Computed values

PET-OMAD-S (machine-learned potential) gives hexagonal Ag5Sn [P-62m, No. 189] (remark: without LO-TO splitting) a top zone-centre optical mode of 157 cm⁻¹.
DFT (PBEsol) predicts that L12 Pt3Al (biaxial ε_∥ = -0.8%, (110) plane) has a volume of 14.4 Å^3/atom.
WC predicts that Hf2OS [P63/mmc] has an enthalpy of formation of -1.83 eV atom⁻¹.
DFT (PBEsol) predicts that tetragonal MgGa2PbN4 [I-42m, No. 121] has a m_e* of 0.09 m_0.
r²SCAN+D3(BJ) gives orthorhombic NbAu5 [Cmmm, No. 65] a volume of 17.3 Å^3/atom.
HSE06 hybrid DFT predicts that AuCd2InS4 [I-42m] has a calculated band gap of 1.13 eV.
SevenNet-0 (machine-learned potential) gives tetragonal PdAuAgIn [P42/mmc, No. 131] (remark: without LO-TO splitting) a top zone-centre optical mode of 137 cm⁻¹.
HSE06 hybrid DFT predicts that Sc4BS3 [Cmmm] has an enthalpy of formation of -1.76 eV atom⁻¹.